clean Al(100) surface after uptake of 12.6 N atoms/nm², 1.27 nm² cell by r2SCAN+rVV10 (remark: a rebuilt layer, which a real surface needn't reach; from a provisional projection) → initial mean ICOHP of intact Al–Al backbonds, surface Al later bonded to 3 added N -2.11 eV, ⟨ICOHP⟩ of intact Al–Al backbonds, after modification, surface Al with 3 added N -0.69 eV